| compound | symmetry | system | method | remark | result |
|---|---|---|---|---|---|
| NH2 adsorbed on fluorinated wurtzite ZnO(0001), with 5.6 bridging F per nm² | - | coverage 0.92 per nm², intact | r²SCAN+rVV10 | not checked against measurements; the gap nearly closes, so it's sensitive to the cell and method; the slab has an unscreened polarization field | binding energy to the surface (negative if bound) -1.12 eV |
| Zn7MgSe8 | F-43m | Au_i, atomically ordered alloy | HSE06 | a lower state may be missing; spin-orbit coupling matters here, and is left out; less sure for a partly filled d or f shell; the host's gap may be too narrow; this method missed its lab check | (+/0) defect level above the top of the valence band 2.47 eV; (+/0) defect level below the bottom of the conduction band 0.03 eV |
| interstitial O near the interface of amorphous HfO2 on amorphous InGa3Zn2O8 | - | 0.7 Å into the amorphous HfO2 from interface 1, bonded to 1 O at charge +2, bonded to 2 Hf + 2 Zn at charge -2 | HSE06 | one site in one model; shallow levels aren't counted; includes a wider rearrangement of the stack; its depth differs with its charge | stable defect charge at EF − EV = 0, with EV that of a-InGa3Zn2O8 2 e; most stable charge state when EF lies at the CBM of a-InGa3Zn2O8 -2 e |
| wurtzite AlN | P6_3mc | Ta_Al, charge -1, spin 3/2, about Cs symmetry, nucleus: Al with 4 N at 1.82 to 1.90 Å, 3.21 Å from the atom with the most spin, mean of 2 alike | r²SCAN on HSE06 geometries | sensitive to the k-mesh; the isotropic part lacks core polarization | isotropic ²⁷Al HFCC 21.5 MHz; axial part b of the aluminum-27 hyperfine interaction (A∥ = A_iso + 2b) 1.00 MHz |
| CNH2* → NH2* + C* on Al-terminated NiAl(100) | - | - | r²SCAN+rVV10//rev-vdW-DF2 | not checked against measurements | reaction energy relative to isolated adsorbed species, without coadsorbate interactions -2.25 eV |
| 4H-SiC | P6_3mc | Mg_Si-B_Si complex, on two quasi-cubic Si lattice sites, total spin moment 2 μB in the -1 charge state and 1 μB in the -2 charge state | DD-r²SCAN | the spin is unsure | mass-weighted displacement ΔQ between charge states -1 and -2 0.77 amu^½ Å; maximum atomic displacement between charge states -1 and -2 0.07 angstrom |
| amorphous In-Ga-Zn oxide (In:Ga:Zn = 1:4:1) | - | metal atom (of those within 4 Å) whose 1s level changes most at interstitial H (charge +1) | r²SCAN ΔSCF | not checked against measurements; a learned potential made the glass; some sites include a lasting rearrangement of the glass | 1σ spread of the Ga 2p core-level binding-energy shift over 24 sites where that atom is Ga 0.23 eV; 1σ spread of the Zn 2p core-level binding-energy shift over 5 sites where that atom is Zn 0.49 eV |
| ZnMgSe2 | P-4m2 | Au_Mg, atomically ordered alloy | DD-RSH-CAM | a lower state may be missing; this method missed its lab check on levels | FWHM at 300 K of the luminescence from electron capture by a centre of charge 0 0.30 eV |
| hexagonal La2O3 | - | vanadium incorporated on the La sublattice, overall spin moment 1 μB when the defect charge is +1, 2 μB when it is 0 | HSE06 | - | (+/0) defect level above the top of the valence band 3.03 eV; (+/0) defect level below the bottom of the conduction band 2.21 eV |
| originally adsorbate-free NiSi(010) (space group setting Pnma, shortest cell edge b) after an uptake of 14.2 S atoms/nm² | - | reaction H2S(g) → S(surface) + H2(g), 1.13 nm^2 surface supercell | rev-vdW-DF2//r²SCAN+rVV10 | not checked against measurements; a rebuilt layer, which a real surface needn't reach; the starting surface has a lower form | mean ΔE_rxn from zero up to this coverage -1.07 eV |
| aqueous oxidation of the Si-H bond of SiH(NH2)2-H (a cluster model of hydrogen-rich nitride or polysilazane) by peracetic acid | - | extra explicit H2O: 3, etchant: 1 mol/L, reaction type: multistep oxidation | LC-ωPBE-D3(BJ)/SMD//B3LYP-D4 | this method missed its lab check; no saddle was found, so a constrained structure stands in for it; in ωB97M-V/SMD it lies below a neighboring minimum, so is no barrier from that side | ΔG of TS1 for Si-O bond formation at 25 °C with respect to the separate reactants 26.3 kJ mol⁻¹ |
| Si2CN4 | Aea2 | Re_C | r2SCAN | - | Re–N nearest-neighbour bond length for charge -3 1.76 angstrom; distance of the Re atom from the lattice site, charge -3 1.16 angstrom |
| a-InGaO (In:Ga = 2:1) | - | O atom (bonded to 2 In and 2 Ga; 3.43 Å from the defect) at an O vacancy (charge +2; the missing O was bonded to 2 In and 1 Ga; nearest metals In at 2.2 Å, In at 2.2 Å, Ga at 2.9 Å, In at 3.1 Å and Ga at 3.2 Å) | HSE06 on r²SCAN geometries | such values missed their lab check; a learned potential made the glass; the sign means little, as η is near 1 | C_Q(¹⁷O) -1.99 MHz |
| α-Al2O3 | - | Tc_Al, overall spin moment 1 μB when the defect charge is +3, 2 μB when it is +2 | r2SCAN | one charge would lose its carrier to a band; such values missed their lab check | effective phonon frequency ħΩ for charge state +3 in the +3/+2 configuration coordinate diagram 65 meV; reorganization energy in charge state +2, from the optimized geometry of charge state +3 0.94 eV; electron–phonon coupling strength (Huang–Rhys factor) in charge state +2, from the geometry of charge state +3 12; effective phonon frequency ħΩ for charge state +2 in the +3/+2 configuration coordinate diagram 68 meV; FWHM at 0 K of the luminescence from electron capture by a centre of charge +3 0.67 eV |
| Ru(10-10) with 1.1 F/nm² on the terrace | - | etch step *RuO + *F → RuOF(g) (the Ru is an adatom, and takes F from the terrace), 0.92 nm^2 surface supercell | r²SCAN+rVV10 | its electronic state is in doubt; r2SCAN+rVV10's magnetism here may be an artefact | ΔZPE‡ -0.01 eV |
| reaction Ti(N(CH3)2)3(Cp)* → Ti(cyclo[CCHCHCHCH])(N(CH3)2)3* + H* on Si-terminated C54-TiSi2(111) | - | - | optB88-vdW//rev-vdW-DF2 | the same calculation in rev-vdW-DF2 missed its lab check | ETS − EIS, with the adsorbed reactant as initial state 1.17 eV; transition-state level on the energy profile, with the gas-phase reactant as zero -0.21 eV |
| gas-phase protolysis Ru(C2H5)Cp(CO)2 + PH3 → Ru(PH2)Cp(CO)2 + C2H6 | - | - | transition-state theory with Eckart tunneling on PW6B95-D3(BJ)//ωB97X-D3(BJ) | the same calculation in ωB97M-V missed its lab check on rates; part of the path wasn't followed, so the barrier may be higher | log10 of the high-pressure-limit rate constant (cm³ molecule⁻¹ s⁻¹) at 100 °C -40.1; log10 of the high-pressure-limit rate constant (cm³ molecule⁻¹ s⁻¹) at 200 °C -34.5; log10 of the high-pressure-limit rate constant (cm³ molecule⁻¹ s⁻¹) at 300 °C -30.8; log10 of the high-pressure-limit rate constant (cm³ molecule⁻¹ s⁻¹) at 400 °C -28.1 |
| Sn5Cu6 | C2/c | η′-phase structure, axes b < c < a, β = 98°, in shear on (110) along [-110], other stresses relaxed | r2SCAN | - | deformation energy (19.2% strain in shear) 76.7 meV atom⁻¹; deformation energy (21% strain in shear) 88.9 meV atom⁻¹; deformation energy (24.5% strain in shear) 106.8 meV atom⁻¹ |
| gas-phase reaction Mo(PF3)6 → Mo(PF3)5 + PF3 | - | - | a collision-limit estimate on ωB97M-V//PBE0-D3(BJ) | not checked against measurements | log10(k∞,max/s⁻¹) at 200 °C 1.0 |
| zeta-Nb2O5 | - | F_i | DD-RSH-CAM | a lower state may be missing; the guest may have taken a host atom's site; this method missed its lab check | (4+/3+) defect level above the top of the valence band 1.63 eV; (4+/3+) defect level below the bottom of the conduction band 3.19 eV; (3+/2+) defect level above the top of the valence band 1.93 eV; (3+/2+) defect level below the bottom of the conduction band 2.89 eV; (2+/+) defect level above the top of the valence band 2.68 eV; (2+/+) defect level below the bottom of the conduction band 2.13 eV |
| amorphous indium gallium zinc oxide with an atomic ratio of In:Ga:Zn = 4:1:1 | - | In atom (bonded to 5 O; 3.25 Å from the defect) at interstitial H (charge +1; as a hydroxyl; nearest metals Zn at 2.5 Å, In at 2.6 Å, In at 2.6 Å, In at 3.3 Å and Zn at 3.4 Å) | HSE06 on r²SCAN geometries | such values missed their lab check, which had only other elements; a learned potential made the glass | ¹¹⁵In quadrupolar coupling constant C_Q 165 MHz |
| Si0.5Ge0.5(100)-(2×1), with one H on each dimer atom | - | etch step (*Ge)(*Si)GeF2 + HF(g) + H2O(g) → (*Si)GeF3 + *GeH + H2O(g) (HF breaking the Ge-Ge back bond, with H2O as the proton's relay; once the site has reacted with 1 HF), at the Ge that starts bonded to F at 1.75, F at 1.77, Si at 2.39 and Ge at 2.42 Å, whose 2.42 Å bond breaks, 1.22 nm² cell | HSE06-D3(BJ)//r²SCAN+rVV10 | its k-points omit Γ, so the gap may be too wide; one random arrangement of the alloy | bottom of the slab's unoccupied states relative to vacuum at the end of the step, with any evolved gas removed -3.67 eV |
| near-interface H interstitial in HfSiO4/Si(001) | - | 7.9 Å into the Si from interface 2, the lower (001) face of Si against HfSiO4, bonded to 2 Si at charge +1, bonded to 1 Si at charge -1, Fermi level at the VBM of Si, against H2 molecules | HISS | one site in one model; not checked against measurements | formation energy (q = +1) 0.69 eV; formation energy (q = 0) 1.79 eV; formation energy (q = -1) 2.82 eV |
| the intermediate in the aqueous cleavage of the Ge-H bond of GeH(SiH3)2-H (a cluster model of SiGe) by OH⁻ with N(CH3)4⁺ | - | 3 further explicit waters, etchant at 1 mol/L, its parts already together, direct path with no adduct; at this point: with the bond broken and a new group on the center | B3LYP-D4/C-PCM | - | d(Ge–H) for the bond to the leaving group 3.477 angstrom; new Ge–O bond length 1.830 angstrom; ∠(new bond, bond to LG) 40 degrees |